Computed values

rev-vdW-DF2 predicts that Si2Cl6(ads) on (Ni,Si)-terminated NiSi(111) with CO(ads) already present at 6.9 nm⁻² (surface cell area 1.16 nm²) (remark: the surface itself rearranges) has a maximum Cl-Si bond length within the adsorbate of 2.07 Å and a Si–Si bond length in the adsorbate of 2.34 Å.